DFT results

Crystal; Symmetry; System; Theory; Remark; Calculated E_g [eV]; expt.
Ge4SSeTe2; Pm; -; HSE06@PBE; -; 0.71; -
Sb₂SSeI₂; #31; -; GW (G₀W₀@PBE); -; 2.04; -
ZrSeTe; -; two-dimensional structure, two layers, turned 180°, Te over Zr; PBE+D3(BJ); doubtful: the gap is so narrow that the bands may be crossed or inverted; 0.12; -
wurtzite aluminum phosphide; #186; -; HSE06@PBE; -; 2.69; AlP (zincblende, F-43m): band gap = 2.45 eV (298 K, indirect)
PbGeZn₂O₄; #99; 1 + 1 superlattice; HSE06@PBE; -; 2.68; -
boron antimonide; -; two-dimensional structure, two layers, turned 180°, Sb over a hollow; HSE06; -; 0.00; -
indium monoselenide; -; two-dimensional structure, two layers, turned 180°, Se over In; HSE06; -; 1.79; -
MoS2; -; sheet, two layers, turned 180°, S over S; HSE06; -; 2.17; -
titanium disulfide; -; two-dimensional structure; HSE03; -; 0.41; -
CdZnSeTe; #25; -; PBE0; -; 2.18; -
WMoP2Sb2; Cm; -; rSCAN; -; 0.00; -
NbOS; -; sheet, two layers, parallel, O over a hollow; optB86b-vdW; -; 0.00; -
MgI2; -; sheet, two layers, parallel, I over Mg; PBE+D3(BJ); -; 3.44; -
vanadium ditelluride; -; two-dimensional structure, two layers, parallel, Te over a deeper Te; PW91; -; 0.00; -
InS; -; sheet, two layers, turned 180°, S over a hollow; HSE06; -; 2.18; -
orthorhombic calcium chloride; #58; -; TPSS; -; 5.84; band gap = 10.5 eV (single crystal, XPS and quantum yield)